First-principles data

r2SCAN meta-GGA predicts that missing O atom with H added, near the boundary of amorphous HfO2 on amorphous In3GaZn2O8 (0.5 Å into the amorphous In3GaZn2O8 from interface 1) (remark: one site in one model; a metastable level in HSE06; the passivant doesn't stay bonded at the defect; the same calculation in HSE06 missed its lab check) has a defect level (+2/+1) above EV of a-In3GaZn2O8 of 0.20 eV.